DFT results

Within DFT-PBEsol, the (001) facet of Rh₅Pt₄ (#139) (3.8 Å film) is found to have a density of states within about 0.2 eV of the Fermi level of 1.850 states/eV per atom.